Computed values

F_O in a-InGaZnO₄, charge state +1, F⁻ ion bound to one Ga at 1.96 Å and one Zn at 1.96 Å
functional: DFT (r2SCAN)
remark: a learned potential made the glass
harmonic frequency of the defect's highest localized mode with the host clamped: 459 cm^-1
AIM charge q(F) of that atom: -0.80 e

F on O's site in amorphous In-Ga-Zn oxide (In:Ga:Zn = 4:1:1), charge -1, as a fluoride ion, with two electrons trapped near it, with F bonded to In at 2.21 Å, In at 2.23 Å, In at 2.42 Å
functional: DFT (r2SCAN)
remark: a learned potential made the glass; in a larger cell the conduction band may take its electrons
harmonic frequency of the defect's highest localized mode with the host clamped: 363 cm^-1
AIM charge q(F) of that atom: -0.81 e

one added water molecule (whole or as two hydroxyls) in amorphous In-Ga oxide (In:Ga = 2:1), charge 0, as two hydroxyls, with O bonded to Ga at 2.00 Å, In at 2.18 Å, In at 2.24 Å, and O bonded to In at 2.27 Å, In at 2.27 Å, In at 2.39 Å
functional: DFT (r2SCAN)
remark: a learned potential made the glass
harmonic frequency of the defect's highest localized mode with the host clamped: 3669 cm^-1
average Bader effective charge of the O in question: -1.27 e

a-InGaZnO (In:Ga:Zn = 1:3:6) with one O atom replaced by F, total charge +1, fluoride configuration, first shell of F: Ga/Zn/Zn at 1.95/2.06/2.13 Å
functional: DFT (r2SCAN)
remark: a learned potential made the glass
harmonic frequency of the defect's highest localized mode with the host clamped: 412 cm^-1
AIM charge q(F) of that atom: -0.79 e

O_i defect in amorphous In-Ga-Zn oxide, cation ratio In:Ga:Zn = 1:2:1, charge -2, as an oxide ion, with O bonded to Ga at 1.82 Å, Ga at 1.95 Å, Zn at 2.06 Å
functional: DFT (r2SCAN)
remark: a learned potential made the glass
harmonic frequency of the defect's highest localized mode with the host clamped: 662 cm^-1
AIM charge q(O) of that atom: -1.31 e

a-InGaZnO (In:Ga:Zn = 2:3:1) with one O atom replaced by F, charge state +1, F⁻ ion bound to one Ga at 1.86 Å and one In at 2.13 Å
functional: DFT (r2SCAN)
remark: a learned potential made the glass
harmonic frequency of the defect's highest localized mode with the host clamped: 488 cm^-1
AIM charge q(F) of that atom: -0.77 e

oxygen interstitial defect in a-Ga-Zn-O, Ga/Zn = 1/1, charge -2, as an oxide ion, with O bonded to Ga at 1.81 Å, Zn at 1.98 Å, Ga at 2.04 Å
functional: DFT (r2SCAN)
remark: a learned potential made the glass
harmonic frequency of the defect's highest localized mode with the host clamped: 702 cm^-1
AIM charge q(O) of that atom: -1.32 e

Cl_i defect in amorphous In-Ga-Zn oxide, cation ratio In:Ga:Zn = 5:1:6, charge -1, as a chloride ion, with Cl bonded to Zn at 2.42 Å, Ga at 2.69 Å, Zn at 2.75 Å, In at 2.85 Å
functional: DFT (r2SCAN)
remark: a learned potential made the glass
harmonic frequency of the defect's highest localized mode with the host clamped: 214 cm^-1
AIM charge q(Cl) of that atom: -0.70 e

fluorine interstitial defect in a-Ga-Zn-O, Ga/Zn = 1/2, fluorine incorporated as fluoride, binding three zinc atoms at 2.03, 2.04 and 2.20 Å, defect charge -1
functional: DFT (r2SCAN)
remark: a learned potential made the glass
harmonic frequency of the defect's highest localized mode with the host clamped: 310 cm^-1
AIM charge q(F) of that atom: -0.79 e

F on O's site in amorphous In-Ga-Zn oxide (In:Ga:Zn = 10:1:1), charge +1, as a fluoride ion, with F bonded to Ga at 1.91 Å, In at 2.28 Å, In at 2.44 Å
functional: DFT (r2SCAN)
remark: a learned potential made the glass
harmonic frequency of the defect's highest localized mode with the host clamped: 434 cm^-1
AIM charge q(F) of that atom: -0.81 e

Cl on O's site in amorphous In-Ga-Zn oxide (In:Ga:Zn = 1:1:2), charge +1, as a chloride ion, with Cl bonded to Zn at 2.34 Å, In at 2.55 Å, Zn at 2.57 Å
functional: DFT (r2SCAN)
remark: a learned potential made the glass
harmonic frequency of the defect's highest localized mode with the host clamped: 250 cm^-1
AIM charge q(Cl) of that atom: -0.64 e

interstitial Cl in amorphous In-Ga-Zn oxide (In:Ga:Zn = 4:2:3), charge -1, as a chloride ion, with Cl bonded to Zn at 2.61 Å, In at 2.61 Å, In at 2.87 Å, In at 2.90 Å
functional: DFT (r2SCAN)
remark: a learned potential made the glass
harmonic frequency of the defect's highest localized mode with the host clamped: 297 cm^-1
AIM charge q(Cl) of that atom: -0.69 e

H2O impurity (one molecule, intact or as two OH) in amorphous 1:3:2 In-Ga-Zn oxide, charge 0, as two hydroxyls, with O bonded to Zn at 1.94 Å, In at 2.14 Å, Zn at 2.39 Å, and O bonded to Zn at 2.04 Å, In at 2.18 Å, In at 2.42 Å
functional: DFT (r2SCAN)
remark: a learned potential made the glass
harmonic frequency of the defect's highest localized mode with the host clamped: 2874 cm^-1
average Bader effective charge of the O in question: -1.31 e

fluorine interstitial defect in a-In-Ga-O, In/Ga = 3/1, charge state -1, fluoride ion, F–In bond lengths 2.07 and 2.08 Å
functional: DFT (r2SCAN)
remark: a learned potential made the glass
harmonic frequency of the defect's highest localized mode with the host clamped: 482 cm^-1
AIM charge q(F) of that atom: -0.78 e

a-InGaZnO (In:Ga:Zn = 1:4:1) with one O atom replaced by N, charge -1, as a nitride ion, with N bonded to Ga at 1.80 Å, Ga at 1.81 Å, Zn at 1.91 Å
functional: DFT (r2SCAN)
remark: a learned potential made the glass; in a larger cell the conduction band may take its electrons
harmonic frequency of the defect's highest localized mode with the host clamped: 832 cm^-1
AIM charge q(N) of that atom: -1.58 e

fluorine substituting for oxygen in amorphous gallium zinc oxide with Ga:Zn = 1:5, fluorine incorporated as fluoride, binding three zinc atoms at 2.05, 2.06 and 2.06 Å, defect charge +1
functional: DFT (r2SCAN)
remark: a learned potential made the glass
harmonic frequency of the defect's highest localized mode with the host clamped: 335 cm^-1
AIM charge q(F) of that atom: -0.79 e

F_O in a-In₂O₃, fluorine incorporated as fluoride, binding three indium atoms at 2.13, 2.23 and 2.33 Å, defect charge +1
functional: DFT (r2SCAN)
remark: a learned potential made the glass
harmonic frequency of the defect's highest localized mode with the host clamped: 359 cm^-1
AIM charge q(F) of that atom: -0.79 e

O_i defect in amorphous In-Ga-Zn oxide, cation ratio In:Ga:Zn = 2:1:3, charge -2, as an oxide ion, with O bonded to Ga at 1.83 Å, In at 2.09 Å, In at 2.22 Å
functional: DFT (r2SCAN)
remark: a learned potential made the glass
harmonic frequency of the defect's highest localized mode with the host clamped: 712 cm^-1
AIM charge q(O) of that atom: -1.30 e

F_i defect in amorphous In-Ga-Zn oxide, cation ratio In:Ga:Zn = 2:2:1, total charge -1, fluoride configuration, first shell of F: Zn/In/In at 2.01/2.24/2.27 Å
functional: DFT (r2SCAN)
remark: a learned potential made the glass
harmonic frequency of the defect's highest localized mode with the host clamped: 365 cm^-1
AIM charge q(F) of that atom: -0.80 e

F_i defect in amorphous In-Ga-Zn oxide, cation ratio In:Ga:Zn = 3:1:2, fluorine incorporated as fluoride, binding three zinc atoms at 1.93, 2.09 and 2.16 Å, defect charge -1
functional: DFT (r2SCAN)
remark: a learned potential made the glass
harmonic frequency of the defect's highest localized mode with the host clamped: 390 cm^-1
AIM charge q(F) of that atom: -0.78 e

interstitial F in amorphous In-Zn oxide (In:Zn = 1:5), charge -1, as a fluoride ion, with F bonded to Zn at 2.07 Å, Zn at 2.10 Å, Zn at 2.31 Å
functional: DFT (r2SCAN)
remark: a learned potential made the glass
harmonic frequency of the defect's highest localized mode with the host clamped: 358 cm^-1
AIM charge q(F) of that atom: -0.81 e

oxygen interstitial defect in a-In-Zn-O, In/Zn = 2/1, charge -2, as an oxide ion, with O bonded to In at 2.05 Å, In at 2.10 Å, In at 2.20 Å
functional: DFT (r2SCAN)
remark: a learned potential made the glass
harmonic frequency of the defect's highest localized mode with the host clamped: 566 cm^-1
AIM charge q(O) of that atom: -1.25 e

fluorine substituting for oxygen in amorphous indium gallium oxide with In:Ga = 1:1, charge state +1, F⁻ ion bound to one Ga at 1.85 Å and one In at 2.14 Å
functional: DFT (r2SCAN)
remark: a learned potential made the glass
harmonic frequency of the defect's highest localized mode with the host clamped: 485 cm^-1
AIM charge q(F) of that atom: -0.78 e

N_O in a-Ga₂O₃, charge -1, as a nitride ion, with N bonded to Ga at 1.79 Å, Ga at 1.86 Å, Ga at 1.86 Å
functional: DFT (r2SCAN)
remark: a learned potential made the glass
harmonic frequency of the defect's highest localized mode with the host clamped: 922 cm^-1
AIM charge q(N) of that atom: -1.63 e

a-InGaZnO (In:Ga:Zn = 3:2:1) with one O atom replaced by F, charge -1, as a fluoride ion, with two electrons trapped near it, with F bonded to In at 2.22 Å, In at 2.31 Å, In at 2.36 Å
functional: DFT (r2SCAN)
remark: a learned potential made the glass; in a larger cell the conduction band may take its electrons
harmonic frequency of the defect's highest localized mode with the host clamped: 323 cm^-1
AIM charge q(F) of that atom: -0.80 e

a-InGaZnO (In:Ga:Zn = 5:1:3) with one O atom replaced by F, charge +1, as a fluoride ion, with F bonded to Zn at 2.01 Å, Zn at 2.24 Å, In at 2.33 Å, In at 2.43 Å
functional: DFT (r2SCAN)
remark: a learned potential made the glass
harmonic frequency of the defect's highest localized mode with the host clamped: 366 cm^-1
AIM charge q(F) of that atom: -0.81 e

fluorine interstitial defect in a-In-Ga-O, In/Ga = 1/5, charge state -1, F⁻ ion bound to one Ga at 1.96 Å and one In at 2.22 Å
functional: DFT (r2SCAN)
remark: a learned potential made the glass
harmonic frequency of the defect's highest localized mode with the host clamped: 390 cm^-1
AIM charge q(F) of that atom: -0.79 e

O_i defect in amorphous In-Ga-Zn oxide, cation ratio In:Ga:Zn = 2:1:1, charge -2, as an oxide ion, with O bonded to Zn at 2.11 Å, In at 2.12 Å, In at 2.14 Å, In at 2.21 Å
functional: DFT (r2SCAN)
remark: a learned potential made the glass
harmonic frequency of the defect's highest localized mode with the host clamped: 546 cm^-1
AIM charge q(O) of that atom: -1.29 e

one added water molecule (whole or as two hydroxyls) in amorphous In-Zn oxide (In:Zn = 5:1), charge 0, as two hydroxyls, with O bonded to In at 2.23 Å, In at 2.32 Å, In at 2.50 Å, and O bonded to In at 2.14 Å, In at 2.31 Å, In at 2.41 Å
functional: DFT (r2SCAN)
remark: a learned potential made the glass
harmonic frequency of the defect's highest localized mode with the host clamped: 3679 cm^-1
average Bader effective charge of the O in question: -1.28 e

a-InGaZnO (In:Ga:Zn = 3:1:1) with one O atom replaced by F, charge +1, as a fluoride ion, with F bonded to Ga at 1.95 Å, In at 2.32 Å, In at 2.42 Å, In at 2.61 Å
functional: DFT (r2SCAN)
remark: a learned potential made the glass
harmonic frequency of the defect's highest localized mode with the host clamped: 378 cm^-1
AIM charge q(F) of that atom: -0.81 e

interstitial F in amorphous Ga-Zn oxide (Ga:Zn = 5:1), charge -1, as a fluoride ion, with F bonded to Ga at 1.93 Å, Ga at 1.93 Å
functional: DFT (r2SCAN)
remark: a learned potential made the glass
harmonic frequency of the defect's highest localized mode with the host clamped: 483 cm^-1
AIM charge q(F) of that atom: -0.80 e

chlorine substituting for oxygen in amorphous indium gallium oxide with In:Ga = 1:2, charge -1, as a chloride ion, with two electrons trapped near it, with Cl bonded to Ga at 2.19 Å, In at 2.55 Å, In at 2.96 Å
functional: DFT (r2SCAN)
remark: a learned potential made the glass; in a larger cell the conduction band may take its electrons
harmonic frequency of the defect's highest localized mode with the host clamped: 322 cm^-1
AIM charge q(Cl) of that atom: -0.64 e